First-principles data

cubic ordered CdTe0.75Se0.25 (P-43m, #215) was studied in r²SCAN+rVV10, harmonic, where its RMS displacement of Te along one axis at 298 K (r2SCAN+rVV10) equals 0.133 Å.